Calculations on LiAg4 [Immm] with r2SCAN meta-GGA yield a K0 of 80 GPa.
With MEAM (force field), we obtain for Co1 Ni7 [Fm-3m] a K0 of 195 GPa.
As measured, Ir (Fm-3m) has a bulk modulus of 355 GPa (fcc). Calculations on face-centered cubic Ir with DFT-LDA yield a K0 of 407 GPa.
With SevenNet-0 (machine-learned potential), we obtain for Mn3 Pd12 Ta1 [P4/mmm] a K0 of 125 GPa.
Calculations on Ag2 Cu2 In1 Sc2 Sn1 [P-4m2] with HSE06 hybrid DFT yield a K0 of 96 GPa.
Calculations on ordered Ba0.5Ca0.5O [P4/mmm] with HSE06 hybrid DFT yield a K0 of 88 GPa.
With GGA-PBEsol, we obtain for WMoPt2 [Cmmm] a K0 of 315 GPa.
Calculations on Si3P4 [P-43m] (on the lattice of Si3As4) with GGA-PBEsol yield a K0 of 41 GPa.